GGA-PBEsol gives orthorhombic Mn3VCr3Ru [Pmmm] (remark: doubtful) an average bond length from Mn to its 8 closest atoms of 2.475 Å.